Calculated properties

Crystal	Case	Functional	Remark	Result
bare amorphous HfO2	reaction Mo(PhEt)2 → Mo(PhEt)* + PhEt (Mo(PhEt)2 = bis(ethylbenzene)molybdenum), 1.19 nm² cell	HSE06-D3(BJ)//r²SCAN+rVV10	not checked against measurements; its electronic state is in doubt; one patch of a glass that a learned potential made	reaction energy (from the separated reactants to the separated products) -1.02 eV
bare Ru(0001)	reaction C4H10N* + H2 → BuNH2 + H* at a full inhibitor layer of butylamine (bound by BuNH2 → C4H10N* + ½ H2; 2.5 per nm²), 1.57 nm² cell	r²SCAN+rVV10	this method missed its lab check on layers' densities and losses	reaction energy (from the separated reactants to the adsorbed products) -1.20 eV; reaction energy (from the separated reactants to the separated products) 0.30 eV; desorption energy of the gaseous product 1.50 eV
pristine TiN(100)	reaction MoCl5 → MoCl4* + Cl* at a full inhibitor layer of 1,3-diisopropylimidazol-2-ylidene (bound by IiPr → C9H15N2* + ½ H2; 1.7 per nm²), 1.78 nm² supercell	rev-vdW-DF2//r²SCAN+rVV10	not checked against measurements; its electronic state is in doubt	reaction energy (from the separated reactants to the adsorbed products) -2.59 eV
hydroxylated hexagonal La2O3(0001), with 10.0 OH per nm²	reaction O-H* + HfCp(NMe2)3 → O-Hf(NMe2)3* + CpH (HfCp(NMe2)3 = (cyclopentadienyl)tris(dimethylamido)hafnium), 1.20 nm² cell	optB88-vdW//r²SCAN+rVV10	not checked against measurements; other bonds change too; the slab has a lower form; the surface has many forms, and lower ones may exist	reaction energy (from the separated reactants to the adsorbed products) -1.49 eV; reaction energy (from the separated reactants to the separated products) -1.00 eV; desorption energy of the gaseous product 0.49 eV
native oxide of tungsten, modeled as amorphous WO3 with 4.1 OH per nm²	reaction MoCl5 → MoCl4* + Cl* at a full inhibitor layer of trimethoxy(propyl)silane (bound by Si(nPr)(OMe)3 + H* → SiC5H13O2* + CH4O; 2.0 per nm²), less one molecule per cell,, 1.46 nm² supercell	r²SCAN+rVV10	not checked against measurements; in the adsorbed product the ligand only bridges to the surface; one patch of a glass that a learned potential made	reaction energy (from the separated reactants to the adsorbed products) -0.83 eV
clean Mo(110) surface	reaction [C3H4F3S]* + MoO2Cl2 → Cl* + [C3H4F3S]MoO2Cl* at a full inhibitor layer of CF3C2H4SH (bound by CF3C2H4SH → C3H4SF3* + ½ H2; 5.9 per nm²), less one molecule per cell,, 1.54 nm² supercell	rev-vdW-DF2//r²SCAN+rVV10	not checked against measurements; the reference layer relaxed to a lower form	reaction energy (from the separated reactants to the adsorbed products) -2.41 eV
GaN(0001) with 75% of the surface Ga atoms bearing OH and 25% bearing H2O	reaction O-H* + Ru(tmm)(CO)3 → O-Ru(CO)3(tmm·H)* (Ru(tmm)(CO)3 = tricarbonyl(trimethylenemethane)ruthenium), 1.05 nm² supercell	ωB97M-V//r²SCAN+rVV10	not checked against measurements; includes a surface proton's move; other bonds change too; the polar slab has an unscreened field; the slab has a lower form	reaction energy (from the separated reactants to the adsorbed products, with the surface annealed) -0.12 eV
wz-CoO(0001) with 5.7 bridging OH nm⁻², as a model of the native oxide on cobalt	reaction [C2H5O]* + Hf(NMe2)4 → NMe2* + [C2H5O]Hf(NMe2)3 (Hf(NMe2)4 = tetrakis(dimethylamido)hafnium) at a full inhibitor layer of ethanol (bound by EtOH + OH* → C2H5O* + H2O; 5.7 per nm²), 1.40 nm² supercell	optB88-vdW//r²SCAN+rVV10	not checked against measurements; other bonds change too; this method nearly closes the oxide's gap	reaction energy (from the separated reactants to the adsorbed products) -0.71 eV; reaction energy (from the separated reactants to the separated products) 0.09 eV
AlN(0001), with NH2 on three in four of the top Al atoms and NH3 on the rest, carrying the product of N-H* + MoO2(acac)2 → N-MoO(OH)(acac)2*	reaction MoO(OH)(acac)2* + H2 → MoHO(OH)(acac)* + Hacac, 1.00 nm² cell	ωB97M-V//r²SCAN+rVV10	not checked against measurements; the polar slab has an unscreened field; the precursor's own reaction is doubtful	reaction energy (from the separated reactants to the adsorbed products) -0.26 eV; reaction energy (from the separated reactants to the separated products) 0.80 eV; desorption energy of the gaseous product 1.06 eV
amorphous MoO3 with 4.1 OH per nm² (a model of molybdenum's native oxide)	reaction MoCl5 → MoCl4* + Cl* at a full inhibitor layer of (dimethylamino)trimethylsilane (bound by SiMe3(NMe2) + H* → SiC3H9* + C2H7N; 2.7 per nm²), less one molecule per cell,, 1.46 nm² cell	rev-vdW-DF2//r²SCAN+rVV10	not checked against measurements; a surface atom is drawn up, over an unknown barrier; one patch of a glass that a learned potential made	reaction energy (from the separated reactants to the adsorbed products) -0.71 eV
H-terminated Si0.5Ge0.5(100)-(2×1) (one H per dimer atom)	reaction PH2(tBu) → PH(tBu)* + H* (PH2(tBu) = (tert-butyl)phosphine), 1.22 nm² supercell	rev-vdW-DF2//r²SCAN+rVV10	not checked against measurements; one random arrangement of the alloy	reaction energy (from the separated reactants to the adsorbed products) -0.40 eV
a-SiO2 slab with 4.1 surface OH per nm²	reaction [C2H3O2]* + CoCp(CO)2 → [C2H3O2]Co(C5H5)(CO)* + CO (CoCp(CO)2 = dicarbonyl(cyclopentadienyl)cobalt) at a full inhibitor layer of acetic acid (bound by AcOH + OH* → C2H3O2* + H2O; 3.4 per nm²), less one molecule per cell,, 1.45 nm² supercell	optB88-vdW//r²SCAN+rVV10	not checked against measurements; a structure isn't fully relaxed; one patch of a glass that a learned potential made; the slab has a lower form	reaction energy (from the separated reactants to the separated products) 1.00 eV
hydroxylated rutile SnO2(110), with 4.7 terminal OH and 4.7 bridging OH per nm²	reaction Mo(CO)6 → Mo(CO)5* + CO, 1.29 nm² cell	optB88-vdW//r²SCAN+rVV10	not checked against measurements; sensitive to the slab's thickness	reaction energy (from the separated reactants to the adsorbed products) 0.38 eV; reaction energy (from the separated reactants to the separated products) 0.34 eV
clean Cu(111) surface	reaction Hf(MeCp)2Me2 → C14H19Hf* + H* (by C-H scission; Hf(MeCp)2Me2 = dimethylbis(methylcyclopentadienyl)hafnium), 1.48 nm² supercell	r²SCAN+rVV10	not checked against measurements	reaction energy (from the separated reactants to the adsorbed products) -0.83 eV
clean W(110) surface	reaction [C4H9O3P]H* + MoF6 → [C4H9O3P]MoF5* + HF at a full inhibitor layer of butylphosphonic acid (bound by BuPO3H2 → PC4H10O3* + ½ H2; 5.4 per nm²), less one molecule per cell,, 1.48 nm² supercell	rev-vdW-DF2//r²SCAN+rVV10	not checked against measurements; the reference layer relaxed to a lower form	reaction energy (from the separated reactants to the separated products) -2.14 eV
bare TaN(100), cubic phase, distorted	reaction Hf(NEtMe)4 → Hf(NEtMe)3* + NEtMe* (Hf(NEtMe)4 = tetrakis(ethylmethylamido)hafnium), 1.54 nm² supercell	RPBE//r²SCAN+rVV10	not checked against measurements; a structure isn't fully relaxed; its electronic state is in doubt; the ideal slab's distortion is peculiar to this cell	reaction energy (from the separated reactants to the adsorbed products) -0.13 eV
β-Si3N4(0001) with 6.0 OH and 6.0 NH per nm², carrying the product of O-H* + Ru(cymene)(chd) → O-Ru(cymene)(chd·H)*	reaction Ru(cymene)(chd·H)* + H2 → RuH(cymene)(chd·H)* + H* (with that H on an atom that held the fragment), 1.50 nm² supercell	r²SCAN+rVV10	not checked against measurements; a product has no bond to the surface, and might desorb; other bonds change too; the slab has a lower form	reaction energy (from the separated reactants to the adsorbed products, with the surface annealed) -0.42 eV
a-Al2O3 slab with 7.2 surface OH per nm²	reaction [C6H6N]* + GaCl3 → Cl* + [C6H6N]GaCl2 at a full inhibitor layer of aniline (bound by aniline + OH* → C6H6N* + H2O; 4.5 per nm²), 1.11 nm² supercell	rev-vdW-DF2//r²SCAN+rVV10	not checked against measurements; one patch of a glass that a learned potential made; the slab has a lower form	reaction energy (from the separated reactants to the separated products) 0.15 eV
bare W-terminated (0001) WC	reaction C4H12NSi* → CH3* + C3H9NSi* at a full inhibitor layer of (dimethylamino)trimethylsilane (bound by SiMe3(NMe2) → SiC4H12N* + CH3*; 1.1 per nm²), 0.88 nm² supercell	r²SCAN+rVV10	this method missed its lab check on layers' densities and losses; the products may lie far above their lowest places	reaction energy (to the adsorbed products) 0.05 eV
disordered RuO2 layer on Ru(0001), with 3.8 OH per nm² (a model of ruthenium's native oxide)	reaction [C5H5N]* + Ru(tmm)(CO)3 → [C5H5N]Ru(tmm)(CO)2* + CO (Ru(tmm)(CO)3 = tricarbonyl(trimethylenemethane)ruthenium) at a full inhibitor layer of pyridine (bound by pyridine → pyridine*; 1.9 per nm²), less one molecule per cell,, 1.57 nm² supercell	r²SCAN+rVV10	not checked against measurements; a product has no bond to the surface, and might desorb; one patch of a glass that a learned potential made; other bonds change too	reaction energy (from the separated reactants to the adsorbed products) 0.16 eV; reaction energy (from the separated reactants to the separated products) 1.30 eV
Si(100)-(2×1), with one H on each dimer atom, carrying the product of Si-H* + MoO2Cl2 → Si-MoO2Cl* + HCl (with one of its O inserted into a bond of the surface)	reaction MoOCl(μ-O)* + H2 → MoHCl(OH)(μ-O)*, 1.18 nm² supercell	r²SCAN+rVV10	not checked against measurements; a structure isn't fully relaxed; the path runs on past a lower product; the path was followed in a higher electronic state; the precursor's own reaction is doubtful	reaction energy (from the separated reactants to the adsorbed products) -0.31 eV